First-principles data

- hexagonal GST-147 (space group P-3m1), uniaxially strained by +0.75% along [11-20]: rVV10 (remark: without LO-TO splitting) top optical phonon 158 cm⁻¹